DFT results

third transition state in the aqueous cleavage of the Si-P bond of SiH2(OH)-PH2 (a cluster model of phosphorus-doped silicon) by water (helped by H3PO4), 3 further explicit waters, etchant at 1 mol/L, associative path; at this point: Si-P breaks and 4 H transfers | ωB97M-V/SMD//B3LYP-D4 | Si-P Wiberg bond order (bond to the leaving group) 0.30 | intrinsic atomic orbital partial charge on the central silicon atom 1.28 e | leaving-phosphorus IAO charge 0.16 e